SiC [#108]; G₀W₀@r2SCAN; computed E_g,dir − E_g (G0W0, no excitonic effects): 0.40 eV
Ga2Al4O9 [C2/m]; G₀W₀@r2SCAN; computed E_g,dir − E_g (G0W0, no excitonic effects): 0.06 eV
LuAlO3 [Pnma]; G₀W₀@r2SCAN; computed E_g,dir − E_g (G0W0, no excitonic effects): 0.00 eV
La₂BiInO₇ [#91]; G₀W₀@r2SCAN; computed E_g,dir − E_g (G0W0, no excitonic effects): 0.00 eV
BSe [P63mc]; G₀W₀@r2SCAN; computed E_g,dir − E_g (G0W0, no excitonic effects): 1.06 eV
Rb₂CaSnO₄ [#57]; G₀W₀@r2SCAN; computed E_g,dir − E_g (G0W0, no excitonic effects): 0.03 eV
TaVO₅ [#62]; G₀W₀@r2SCAN; computed E_g,dir − E_g (G0W0, no excitonic effects): 0.03 eV
MgHgTe₂ [#115]; G₀W₀@r2SCAN; computed E_g,dir − E_g (G0W0, no excitonic effects): 0.00 eV
CsYCdSe₃ [#63]; G₀W₀@r2SCAN; computed E_g,dir − E_g (G0W0, no excitonic effects): 0.00 eV
ThHfO₄ [#15]; G₀W₀@r2SCAN; computed E_g,dir − E_g (G0W0, no excitonic effects): 0.04 eV
ilmenite-type ZnSiO₃ [#148]; G₀W₀@r2SCAN; computed E_g,dir − E_g (G0W0, no excitonic effects): 0.21 eV
Rb₂Si₄O₉ [#176]; G₀W₀@r2SCAN; computed E_g,dir − E_g (G0W0, no excitonic effects): 0.38 eV